Crystal	Space group	Case	Theory	E(ε) − E(0) [meV per atom]	Average in-plane stress (σxx + σyy)/2 (tensile > 0) [GPa]
InAl4SbAs4	Imm2	+1.5% biaxial strain in the (001) plane	PET-OMat-S (machine-learned potential)	3.133	1.275